Calculated properties

| Crystal | System | Functional | Remark | Isotropic ¹³⁷Ba hyperfine coupling a [MHz] | Anisotropic ¹³⁷Ba hyperfine parameter b (A∥ = a + 2b) [MHz] |
|---|---|---|---|---|---|
| monoclinic hafnium oxide | lithium at an interstitial site neighboring barium incorporated on the hafnium sublattice (Li_i–Ba_Hf), charge 0, spin 1/2, about C1 symmetry, nucleus: Ba with 8 O at 2.37 to 3.21 Å, part of the defect, 4.41 Å from the atom with the most spin | HSE06 hybrid DFT | this charge is never the stable one; the isotropic part lacks core polarization | 47.5 | 16.8 |